{"compound": "slab model of the orthorhombic Pca21 HfO2 (001) surface (free-standing, 6 cation layers)", "system": "polar axis c, with 2 × (O added as a peroxide) on each face per 26 Å² cell, faces named by its polarization as cut", "method": "r2SCAN+rVV10", "remark": "not checked against measurements; the film left that phase as it relaxed, and what it became depends on the search; rough, as the bare film leaves this phase", "energy change on O2 uptake by the bare film to form peroxide, per oxygen atom added (negative if favored) [eV]": 0.228}